First-principles data

r2SCAN meta-GGA run on Li8HfO6 [R-3] finished: total magnetic moment per atom = 0.00 μB per atom
r2SCAN+rVV10 run on Y3CuO6 [Cmmm] finished: total magnetic moment per atom = 0.00 μB per atom